First-principles data

[PET-MAD-S 1.6 (machine-learned potential)] La₂AgF₈ (#12): enthalpy of formation = -3.55 eV atom⁻¹
[DFT-r2SCAN] Hf₃MoRu₂ (#123): enthalpy of formation = -0.56 eV atom⁻¹
[RPA@r2SCAN] MgTi₂Mo (#123): enthalpy of formation = 0.02 eV atom⁻¹
[rVV10] Ti3S5Se (P3m1): enthalpy of formation = -1.24 eV atom⁻¹